{"formula": "Rb₂K₂AuBr₂Cl", "sg": "P2/m, No. 10", "xc": "revPBE0", "calculated min. direct gap [eV]": 4.577}
{"formula": "Ta₄BC", "sg": "P4/mbm, No. 127", "xc": "HSE06", "calculated bandgap energy [eV]": 0.00}
{"formula": "Na₃GaI₄", "sg": "I4/mmm, No. 139", "case": "+3% uniaxial strain along [110]", "xc": "HSE06", "calculated bandgap energy [eV]": 2.75}
{"formula": "Zn4Cd6SeSTe8", "sg": "P1", "case": "+0.5% biaxial strain in the (001) plane", "xc": "PBEsol", "electron band mass [mₑ]": 0.07}
{"formula": "Nb₃Al (triniobium aluminide)", "sg": "P4/mmm, No. 123", "xc": "r²SCAN-L", "mean density of states in a window of roughly ±0.2 eV centred on EF [states/eV per atom]": 0.678}
{"formula": "MgCo₂B₂", "sg": "I4/mmm, No. 139", "xc": "r2SCAN", "lowest optical phonon frequency at Γ (imaginary shown as negative) [1/cm]": 241.4}
{"formula": "Ti₈CoIr", "sg": "P2₁/m, No. 11", "case": "+2.25% shear strain between [001] and [100]", "xc": "PBEsol", "mean density of states in a window of roughly ±0.4 eV centred on EF [states/eV per atom]": 1.266, "elastic strain energy [meV per atom]": 1.543, "σ_shear [GPa]": 1.437}
{"formula": "CoPtAl₂", "sg": "P2₁, No. 4", "case": "+1.5% uniaxial strain along [100], other dimensions held", "xc": "HSE06", "mean density of states in a window of roughly ±0.2 eV centred on EF [states/eV per atom]": 0.168, "degree of spin polarisation around EF [%]": -43.22, "maximum local spin moment [Bohr magnetons]": 1.555}
{"formula": "FePt₆Hg", "sg": "P4/mmm, No. 123", "xc": "SevenNet-l3i5 (machine-learned potential)", "lowest optical phonon frequency at Γ (imaginary shown as negative) [1/cm]": 68.89}
{"formula": "CuAu-ordered InGaP₂", "sg": "P-4m2, No. 115", "case": "+2.4% biaxial strain in the (001) plane", "experiment": "unstrained Ga0.5In0.5P (alloy, F-43m): band gap 1.9 eV (298 K, direct, random alloy (disordered Ga/In))", "xc": "PBEsol+D3(BJ)", "calculated min. direct gap [eV]": 0.853}
{"formula": "Ta₅Au₃", "sg": "P4/mmm, No. 123", "case": "on the lattice of Zr5Au3", "xc": "PBEsol", "mean density of states in a window of roughly ±0.2 eV centred on EF [states/eV per atom]": 1.347}
{"formula": "BaTiSe₃ (barium titanium selenide)", "sg": "P3m1, No. 156", "xc": "PBEsol", "remark": "doubtful", "ε(0)": 25.1}